We ran PBE+D2 on the (0001) surface of FeCo2 (space group P-3m1) (6.1 Å film) and found that its DOS within ~0.2 eV of EF is 1.075 states/eV per atom, its near-EF spin polarization is -63.02 % and its largest single-site spin moment (m_max) is 2.426 Bohr magnetons.
When neutral O in an interstitial position in cubic dititanium carbide (periodic cell with 24 atoms) is calculated with revTPSS, the DOS within ~0.4 eV of EF is 0.502 states/eV per atom.
When the (100) surface of PtNiSi2 (space group Pmn21) (5.2 Å film) is calculated with PBE, the DOS within ~0.2 eV of EF is 0.479 states/eV per atom.
In experiments on GaTe (C2/m), the ionisation energy is 4.95 eV. We ran LDA on a free-standing 2D crystal of hexagonal gallium(II) telluride (2 ML) and found that its ionization potential is 4.90 eV.
We ran LDA on the (100) surface of TiNbO4 (space group Cmmm) (13.4 Å film) and found that its DOS within ~0.2 eV of EF is 0.500 states/eV per atom.
When orthorhombic TiPtNiAl3 (space group Amm2) is calculated with SevenNet-l3i5 (machine-learned potential) (remark: doubtful: it relaxed to a cell whose proportions differ from the given one's by over 8%; without LO-TO splitting), the maximum zone-center phonon frequency (no LO-TO splitting) is 363 1/cm.
When 1T-PtSSe is calculated with LDA, the average band velocity magnitude at EF is 4.204 10⁵ m/s.
When monoclinic Ga3AlAs3Sb (space group Cm) is calculated with HSE06@PBE, the calculated energy band gap is 1.05 eV.
We ran LDA on a (10-10)-oriented surface of trigonal VMoN2 (space group P-3m1) (d_slab = 4.9 Å) and found that its electron work function is 4.67 eV.
When substitutional Bi on the Si site in zinc-blende Si0.5Ge0.5 (space group F-43m) (1/16 substitution) is calculated with rev-vdW-DF2 (remark: doubtful: it includes the strain energy of another functional's geometry), the energy of substitution is 1.40 eV.
We ran PBEsol on P substituting for O in α-Fe2O3 (space group R-3c) (16.7% P) (remark: doubtful: two programs disagree under PBEsol) and found that its DOS within ~0.4 eV of EF is 0.672 states/eV per atom.
When neutral interstitial Mo in 2H-molybdenum diselenide (periodic cell with 24 atoms) is calculated with PBE+D3(BJ), the maximum atomic displacement in the host lattice is 1.032 Å.